According to DFT (r2SCAN), Y2Ir2Ag (Immm) has a formation energy of -0.7 eV per atom.

According to SCAN, ZrTaGaC (#164) (remark: doubtful: it includes the strain energy of another functional's geometry) has a formation energy of -0.7 eV per atom.

According to DFT (r2SCAN), Pt4Ag6LiAu (#139) has a formation energy of -0.1 eV per atom.

According to DFT-PBEsol, Ca2Pt3Rh (#166) has a formation energy of -0.8 eV per atom.

According to PET-OMat-S (machine-learned potential), CrFePt2Pd2Cu2 (#21) (remark: not the ground state) has a formation energy of -0.2 eV per atom.

At the MS-PBEl level, K2TlAsBr6 (#146) shows a formation energy of -1.1 eV per atom.

According to DFT (r2SCAN), SnO2 (#9) has a formation energy of -1.4 eV per atom. In experiments on SnO2 (tetragonal, P42/mnm), the formation enthalpy is -580.7 kJ/mol (298 K).

At the optB88-vdW level, Nb3Ru4Ag (#139) shows a formation energy of -0.1 eV per atom.